[r2SCAN with a full core hole] low-density non-crystalline InGaZnO₄ (mass density 5.24 g/cm³), O atom (neighbours Ga at 1.85 Å (which has 4 O), In at 2.07 Å (5 O), Zn at 2.07 Å (5 O)), defect-free, quenched sample 2, 1 eV broadening, energy scale calibrated to ZnO's measured peak (remark: not checked against measurements; a learned potential made the glass): peak photoabsorption cross section in the single-peaked O K-edge spectrum = 1.10 Mb